| formula | space group | system | functional | one-dimensional root mean square displacement of sodium atoms at 298 K (PBEsol) [angstrom] |
|---|---|---|---|---|
| AcNaPo2 | R-3m | element: Na | PBEsol, harmonic | 0.182 |